First-principles data

compound	space group	case	theory	total magnetization of the cell [Bohr magnetons]	largest on-site spin moment [Bohr magnetons]
Ca3Al3Si2TaO14	P321	Ge substituting for Al, 1 in 9	r2SCAN+rVV10	1	0.190